Computed values

BaTiIr6Si4 (space group P6/mmm)
functional: GGA-PBEsol
formation energy: -0.52 eV per atom

cuprite (cuprous oxide), +3% uniaxial strain along [110]
functional: MACE-MPA-0 (machine-learned potential)
energy relative to the unstrained cell: 0.803 meV/atom
uniaxial stress, positive in tension: 0.636 GPa

TlNaBa2I6 (space group P4/mmm)
functional: GGA-PBEsol
density: 3.628 g/cm³
mean distance to the nearest neighbour: 3.569 Å
lattice constant a: 6.611 Å
lattice constant c: 13.23 Å
mean distance from the Ba site to its 6 nearest neighbours: 3.308 Å

Ca2SbH (space group P-6m2), at 6 GPa
functional: MACE-MPA-0 (machine-learned potential)
volume: 29.3 Å³ per atom

BaSrTi2O6 (BST50) (space group Amm2), +1.5% biaxial strain in the (001) plane
functional: PET-MAD-S 1.6 (machine-learned potential)
volume: 12.6 Å³ per atom

Ta2O5 (tantalum pentoxide) (space group Pmm2), -0.8% uniaxial strain along [010]
functional: GGA-PBE
lattice constant a: 3.865 Å
lattice constant b: 7.357 Å
lattice constant c: 6.252 Å
density: 8.256 g/cm³
mean distance to the nearest neighbour: 1.947 Å
shortest distance from O to its first shell of neighbours: 1.931 Å
measured: unstrained Ta2O5 (phase not stated): density = 8.2 g/cm³ (given as specific gravity)

TaReSe4 (space group P-6m2), at 0.5 GPa
functional: PBE+D3(BJ)
calculated band gap: 0.00 eV

Y2Sc3AlN6 (space group C2/m), at 5 GPa
functional: r²SCAN
calculated smallest direct gap: 1.399 eV